{"compound": "CaAu(BF₄)F₆", "space_group": "P3, no. 143", "method": "r2SCAN+rVV10", "magnetic moment [μB per atom]": 0.00}
{"compound": "Zr₃Te₇", "space_group": "Pmmn, no. 59", "method": "r2SCAN+rVV10", "magnetic moment [μB per atom]": 0.00}
{"compound": "Ba2Nb7O8Cl2", "space_group": "I4/mmm", "method": "r2SCAN meta-GGA", "magnetic moment [μB per atom]": 0.00}
{"compound": "CsSc4O2N3", "space_group": "P63/mmc", "method": "r2SCAN+rVV10", "magnetic moment [μB per atom]": 0.00}
{"compound": "RuTaO₅", "space_group": "P2/c, no. 13", "method": "r2SCAN meta-GGA", "magnetic moment [μB per atom]": 0.00}
{"compound": "Sc₅O₆", "space_group": "C2/m, no. 12", "method": "r2SCAN meta-GGA", "magnetic moment [μB per atom]": 0.00}
{"compound": "ScW₃B₄", "space_group": "Amm2, no. 38", "method": "r2SCAN meta-GGA", "magnetic moment [μB per atom]": 0.00}
{"compound": "Li4YMgN3", "space_group": "C222", "method": "r2SCAN meta-GGA", "magnetic moment [μB per atom]": 0.00}
{"compound": "Y₁₂RuTa₃O₂₈", "space_group": "P2, no. 3", "method": "r2SCAN meta-GGA", "magnetic moment [μB per atom]": 0.00}
{"compound": "TiWSbAs₃", "space_group": "C2/m, no. 12", "method": "r2SCAN meta-GGA", "magnetic moment [μB per atom]": 0.00}
{"compound": "Hf₃Os₂Bi₂", "space_group": "I4/mmm, no. 139", "method": "r2SCAN meta-GGA", "magnetic moment [μB per atom]": 0.00}
{"compound": "Fe₁₅Pd₄₄C", "space_group": "P4/m, no. 83", "method": "r2SCAN meta-GGA", "magnetic moment [μB per atom]": 1.10}
{"compound": "Ta7Fe6", "space_group": "R-3m", "method": "r2SCAN meta-GGA", "magnetic moment [μB per atom]": 0.00}
{"compound": "Ac₃Sc₂AsS₆", "space_group": "Cmc2₁, no. 36", "method": "r2SCAN+rVV10", "magnetic moment [μB per atom]": 0.00}
{"compound": "CdBeTe₂", "space_group": "I4̄2d, no. 122", "method": "r2SCAN+rVV10", "magnetic moment [μB per atom]": 0.00}
{"compound": "AcNi₂As₂", "space_group": "I4/mmm, no. 139", "method": "r2SCAN meta-GGA", "magnetic moment [μB per atom]": 0.00}